HSE06 predicts that A15 Zr3Sn has an electronic density of states near the Fermi level (within about 0.2 eV) of 1.162 states/eV per atom.

HSE06 predicts that Mg2CoSn (P63/mmc, no. 194) has an electronic density of states near the Fermi level (within about 0.2 eV) of 0.392 states/eV per atom, a polycrystalline shear modulus in the Voigt-Reuss-Hill approximation of 44.62 GPa, a Young's modulus E in the Hill approximation of 113.2 GPa, an elastic modulus C11 of 162.8 GPa, an elastic modulus C12 of 90.32 GPa and an elastic modulus C13 of 37.30 GPa.

vdW-DF2 predicts that Ta2GeC (P63/mmc, no. 194) has an electronic density of states near the Fermi level (within about 0.2 eV) of 0.332 states/eV per atom.

HSE06 gives ScNiAl2 (Cmcm, no. 63) an electronic density of states near the Fermi level (within about 0.2 eV) of 0.332 states/eV per atom.

HISS predicts that NiAu2Zn (Fm-3m, no. 225) has an electronic density of states near the Fermi level (within about 0.2 eV) of 0.308 states/eV per atom, a mean magnitude of the group velocity on the Fermi surface of 11.48 10⁵ m/s, a polycrystalline shear modulus in the Voigt-Reuss-Hill approximation of 26.21 GPa, a Young's modulus E in the Hill approximation of 74.43 GPa, an elastic modulus C11 of 156.2 GPa and an elastic modulus C12 of 154.5 GPa.

PBEsol predicts that Ti4AuC2S (P-6m2) (on the lattice of V4AuC2S) has an electronic density of states near the Fermi level (within about 0.2 eV) of 0.563 states/eV per atom.

r2SCAN+rVV10 predicts that Ti5Zr (P-62m, no. 189) (in the unit cell of Ti5Ta) has an electronic density of states near the Fermi level (within about 0.2 eV) of 0.953 states/eV per atom.

PBEsol predicts that YRhCuZn (F-43m) has an electronic density of states near the Fermi level (within about 0.2 eV) of 0.567 states/eV per atom, a mean magnitude of the group velocity on the Fermi surface of 5.645 10⁵ m/s, a polycrystalline shear modulus in the Voigt-Reuss-Hill approximation of 4.43 GPa, a Young's modulus E in the Hill approximation of 13.12 GPa, an elastic modulus C11 of 120.6 GPa and an elastic modulus C12 of 114.8 GPa.

PBEsol gives Sc3CuGa2AlGe2 (Amm2) an electronic density of states near the Fermi level (within about 0.2 eV) of 0.467 states/eV per atom, a polycrystalline shear modulus in the Voigt-Reuss-Hill approximation of 55.42 GPa, a Young's modulus E in the Hill approximation of 139.9 GPa, a ν (Hill average) of 0.262, a polycrystalline P-wave velocity of 5.537 km/s and a polycrystalline shear wave velocity of 3.144 km/s.

PBEsol+D3(BJ) gives CsLiZnF6 (P312, no. 149) (in the unit cell of CsLiHgF6) an electronic density of states near the Fermi level (within about 0.2 eV) of 1.391 states/eV per atom.

HSE06 predicts that HfVCSi (Pmn21) has an electronic density of states near the Fermi level (within about 0.2 eV) of 0.446 states/eV per atom.

LDA (VWN) gives MnTeF (P3m1, no. 156) (in the unit cell of MnSeF) an electronic density of states near the Fermi level (within about 0.2 eV) of 0.391 states/eV per atom, a mean magnitude of the group velocity on the Fermi surface of 4.562 10⁵ m/s, a DOS spin polarization near EF of 43.49 % and a maximum spin magnetic moment on a single atom of 3.832 μ_B.